r2SCAN+rVV10 gives a shorted thin-film capacitor of wurtzite-structured Al₀.₆₇Sc₀.₃₃N(0001) with Al-terminated CoAl(001) as top and bottom electrodes (8 cation planes thick, ordered alloy with zigzag chains of the rarer cation, CsCl-type CoAl strained to fit the film, abrupt single-domain model, at the interface that the polarization points away from) (remark: not checked against measurements) an interfacial Sc–Al contact density (Sc in the film, Al in the electrode) of 9.6 per nm², a shortest contact distance between film Sc and electrode Al atoms of 2.92 Å and an average Sc–Al contact length (Sc in the film, Al in the electrode) of 3.06 Å.